the study of a defect in DD-RSH-CAM (with r²SCAN's lattice and size correction) run on gallium monoarsenide, C interstitial finished: defect's donor level by DD-RSH-CAM, below the conduction-band bottom = 0.94 eV, defect's acceptor level by DD-RSH-CAM, above the valence-band top = 1.39 eV, defect's deepest level by DD-RSH-CAM, from the nearer band edge = 0.58 eV
DD-RSH-CAM, as a correction to r²SCAN+rVV10 run on ZnGa2GeN4 (#31), (110) slab finished: ionisation energy by DD-RSH-CAM = 6.81 eV, electron affinity by DD-RSH-CAM = 2.90 eV
r²SCAN+U, scaled to measurement run on Ba2MgC6O6N6 (R-3) finished: energy of Mn²⁺'s emission from r2SCAN+U = 1.97 eV
r2SCAN run on ErTiGe (P4/nmm) finished: bulk modulus = 96 GPa
r2SCAN run on FeRh5Al4 (#123) finished: volume = 13.2 Å³/atom
r²SCAN+rVV10 run on YCoAl2 (#63), (041) slab, NSP calculation finished: surface energy = 1.68 J/m2
r2SCAN run on Ti3VC4 (#65), dilute As dopant finished: heat of solution of As on C's site = 2.46 eV, heat of solution of As on C's site at saturation = 2.65 eV, change of volume by one atom of As on C's site = 13.5 Å³
r2SCAN run on TiV3 (Immm) finished: magnetic moment = 0.00 μB/atom
HSE06 run on bixbyite lutetium sesquioxide finished: calculated least direct gap = 5.36 eV, calculated band gap with spin-orbit coupling = 5.32 eV [experimental value: band gap 5.8 eV (cubic)]
the study of a defect (r²SCAN, against HSE06's band edges) run on Zn2SnSiP4 (#82), Au-on-Zn substitution finished: defect's formation energy in mid-gap, under the growth that favours it = 0.56 eV, defect's formation energy in mid-gap on its cheapest site, under the growth that favours it = 0.56 eV
r2SCAN run on CrRe2O8 (P-3m1) finished: density = 5.46 g/cm³, energy above competing phases = 75 meV/atom, cohesive energy = 5.57 eV/atom, states at Fermi level = 0.21 per eV per atom
r2SCAN run on K2Bi8Se13 (C2/m), (001) surface (remark: may be polar) finished: surface energy = 0.34 J/m2